Task: estimate the r2SCAN+rVV10 result for the band of the C-C stretch of CH2 bonded to C and N (2 modes per cell) at the reacting site after the step O-H* + SiMe3(NC4H8) → O-SiMe2(NC4H8)* + CH4 on α-cristobalite SiO2(101) with 4.9 single silanols per nm² (1.6 nm² cell) (remark: not checked against measurements; the product may have lower forms).
Answer: IR intensity per cell from the dynamic dipole normal to the surface 11 km/mol

Task: estimate the r2SCAN-D4/SMD//B3LYP-D4 result for HF₂⁻-mediated Si–O bond scission in the SiO₂ model cluster Si(OSiH₃)F₂-OSiH₃ in water (no further explicit waters, etchant at 1 mol/L, an alternative to the lowest path found, associative path) (remark: this method missed its lab check; rough, as a constrained structure stands in for a saddle; with so few waters the barrier may be far off).
Answer: maximum Gibbs energy rise from the reactants or any minimum to a later transition state at 25 °C 63.0 kJ/mol

Q: What does r2SCAN on r2SCAN+rVV10 geometries give for a surface Ru atom (bonded to H and 9 Ru, and to Si of the adsorbate; 1.2 Å below the adsorbate-free surface's top heavy atom) beside intact adsorbed SiH2 on (2×2)-O_hcp/Ru(0001) at θ_O = 0.25 (coverage 0.99 per nm²) (remark: a bond of the surface opens)?
A: The Ru Bader charge (ground state) is -0.03 e and the Bader atomic charge q(Ru) in the core-hole final state, hole charge counted is -0.32 e.

Q: What does ωB97M-V//ωB97X-D3(BJ) give for the homogeneous gas-phase protolytic reaction between Ti(CH₃)Cl₃ and CH₃OH producing Ti(CH₃O)(CH₃)Cl₂ and HCl (remark: this method missed its lab check on transition metals' reaction enthalpies)?
A: The enthalpy of reaction at 298 K is -10.1 kJ/mol, the ΔG_rxn (100 °C, 1 bar) is -8.9 kJ/mol, the ΔG_rxn (200 °C, 1 bar) is -7.8 kJ/mol, the ΔG_rxn (300 °C, 1 bar) is -6.5 kJ/mol and the ΔG_rxn (400 °C, 1 bar) is -5.3 kJ/mol.

Q: What does binary-encounter-Bethe (BEB) theory on G0W0 levels//ωB97X-D3(BJ) give for gaseous TiCl2(NH2)2 (name: diamidodichlorotitanium) (remark: not checked against measurements)?
A: The 100 eV total electron ionisation (EI) cross-section is 15.8 Å², the 200 eV total electron ionisation (EI) cross-section is 12.5 Å², the 500 eV total electron ionisation (EI) cross-section is 7.34 Å² and the 1000 eV total electron ionisation (EI) cross-section is 4.45 Å².

Task: estimate the rev-vdW-DF2 result for SiH₃N(CH₃)₂ adsorbed on Si-terminated PtSi(011) (axes b < a < c) precovered with 5.1 F per nm² (1.58 nm² cell).
Answer: net charge of the adsorbed species by Bader analysis 0.34 e, ΔWF on adsorption -1.04 eV and upper end of the adsorbate's harmonic vibrational spectrum 3032 cm⁻¹

Task: estimate the DFT-r2SCAN result for TiAl in P4/mmm (L10 structure, in compression along [001], other stresses relaxed).
Answer: elastic modulus E in the small-strain limit 130 GPa

Task: estimate the DD-PBE0 on HSE06 geometries result for Mo on Ga's site in beta-Ga2O3 in C2/m (charge +2, spin 1/2, on the Ga site with 6 O at a mean 2.00 Å, about Cs symmetry, nucleus: Ga with 4 O at 1.82 to 1.91 Å, 3.52 Å from the atom with the most spin, mean of 2 alike) (remark: the isotropic part lacks core polarization).
Answer: isotropic hf interaction constant a of ⁶⁹Ga 8.79 MHz and ⁶⁹Ga anisotropic hyperfine parameter b (A∥ = a + 2b) 0.78 MHz